* LiAlS2O8 [C2/m, monoclinic]: SevenNet-0+D3(BJ) (machine-learned potential) lowest optical phonon at the zone centre (negative if imaginary) 130.3 cm⁻¹
* TaSn [Cmmm]: r2SCAN volume 23.0 Å³/atom